[ωB97M-V/SMD//B3LYP-D4] first transition state in the aqueous cleavage of the Zr-O bond of Zr(OH)3-OSi(OH)3 (a cluster model of a silicate of Zr) by H3PO4, 3 further explicit waters, etchant at 1 mol/L, a path on which the metal first binds the new group; at this point: Zr-O forms: Zr-O Wiberg bond order (bond to the leaving group) = 0.89, intrinsic atomic orbital charge on the central Zr = 1.83 e, intrinsic atomic orbital charge on the leaving O = -0.91 e, Zr-O Wiberg bond order (forming bond) = 0.06
[ωB97M-V/SMD//B3LYP-D4] first intermediate in the aqueous cleavage of the Zr-O bond of Zr(OH)3-OSi(OH)3 (a cluster model of a silicate of Zr) by HF2⁻, 3 further explicit waters, etchant at 1 mol/L, a path on which the metal first binds the new group; at this point: with the bond whole and a new group other than water on the metal: Zr-O Wiberg bond order (bond to the leaving group) = 0.73, intrinsic atomic orbital charge on the central Zr = 1.77 e, intrinsic atomic orbital charge on the leaving O = -0.97 e, Zr-F Wiberg bond order (new bond) = 0.62